DFT results

According to PET-OMat-S (machine-learned potential), orthorhombic TaTi$_{2}$IrO$_{8}$ (No. 47) (remark: without LO-TO splitting) has a highest Γ-point phonon frequency of 754 cm^-1.